Simulation summary

SiO2(101) (α-cristobalite, 4.9 single silanols/nm²), band of the torsion of OH bonded to Hf (one mode per cell) at the reacting site after the step O-HfCl(OH)2* + H2O → O-Hf(OH)3* + HCl (earlier: HfCl4 binds at O-H and loses Cl as HCl, then H2O replaces the grafted group's Cl with OH, releasing HCl (twice)), 1.6 nm² supercell; PBEsol (remark: such values missed their lab check in r2SCAN+rVV10; the product may have lower forms; less sure, as it couples to atoms that were held); harmonic wavenumber: 439 cm-1
GaN(10-10) surface with each top-layer Ga capped by one NH2 and each top-layer N by one H, band of the bend of NH bonded to three Ga (the lower in wavenumber of 2 such; one mode per cell) at the reacting site before the step N-H* + HfCl4 → N-HfCl3* + HCl, 1.0 nm² supercell; PBEsol; harmonic wavenumber: 978 cm-1
hydroxylated α-Al2O3(0001), with 15.3 bridging OH per nm², band of the bend of OH bonded to two Al (mixed with the bend of OH bonded to two Al and Hf; the 2nd highest in wavenumber of 3 such; 5 modes per cell) at the reacting site before the step O-H* + (O)2HfCl2* → (O)3HfCl* + HCl (earlier: HfCl4 binds at O-H and loses Cl as HCl, then the grafted group loses Cl as HCl to another O-H), 1.4 nm² cell; r2SCAN+rVV10 (remark: such values missed their lab check in r2SCAN+rVV10); harmonic wavenumber (intensity-weighted mean): 909 cm-1; harmonic wavenumber with D in place of H: 692 cm-1
β-Si3N4(0001) with 6.0 NH2 and 6.0 NH per nm², loss peak (mostly the scissor of NH2 bonded to Hf and Si) in the infrared difference spectrum (after less before, reacting groups only, field normal to the surface, 20 cm-1 line width) of the step N-HfCl2(NH2)* + NH3 → N-HfCl(NH2)2* + HCl (earlier: HfCl4 binds at N-H and loses Cl as HCl, then NH3 replaces the grafted group's Cl with NH2, releasing HCl), 1.5 nm² cell; r2SCAN+rVV10 (remark: such values missed their lab check in r2SCAN+rVV10; the product may have lower forms); harmonic wavenumber: 1525 cm-1
H/Si(110) (H-capped everywhere but the reacting site), band of the bend of SiH bonded to three Si (4 modes per cell) at the reacting site after the step SiH3CH3(g) → SiH3* + CH3* (at two bonded surface atoms (bare Si and bare Si)), 1.3 nm² supercell; rev-vdW-DF2 (remark: the product may have lower forms); harmonic wavenumber (intensity-weighted mean): 607 cm-1
polar orthorhombic HfO2 (space group Pca21, orthorhombic), C_O–Si_Hf complex, charge +1, at a 4-fold site of O, C1 symmetry, local vibrational mode: the highest of 4, an asymmetric O-C-Si stretch; PBEsol at r2SCAN's lattice (remark: its lab check passed, but had no case like this); harmonic wavenumber: 993 cm-1
bare ruthenium (0001) substrate, band of the bend of CH bonded to two C, Pt and Ru (the 6th highest in wavenumber of 8 such; one mode per cell) at the reacting site after the step Pt(MeCp)Me3 → C9H15Pt* + H* (Pt(MeCp)Me3 dissociates at a C-H bond of the ring's methyl), 1.0 nm² supercell; r2SCAN+rVV10 (remark: such values missed their lab check in r2SCAN+rVV10; the product may have lower forms); harmonic wavenumber: 864 cm-1
amorphous InGaZnO4 with a surface OH density of 6.9 nm⁻², band of the O-H stretch of OH bonded to Ga (one mode per cell) at the reacting site after the step O-AlCl2* + H2O → O-AlCl(OH)* + HCl (earlier: AlCl3 monomer binds at O-H and loses Cl as HCl), 1.2 nm² supercell; PBEsol (remark: such values missed their lab check in r2SCAN+rVV10; one small patch, and a learned potential made the glass; the product may have lower forms); harmonic wavenumber: 3709 cm-1
bare molybdenum (110) substrate, gain peak (mostly the Si-H stretch of SiH bonded to four Mo) in the infrared difference spectrum (after less before, reacting groups only, field normal to the surface, 20 cm-1 line width) of the step SiH2* → SiH* + H* (earlier: SiH4 dissociates at its bond to H, then the fragment gives H to the face), 1.1 nm² supercell; r2SCAN+rVV10 (remark: such values missed their lab check in r2SCAN+rVV10; the product may have lower forms); harmonic wavenumber: 2156 cm-1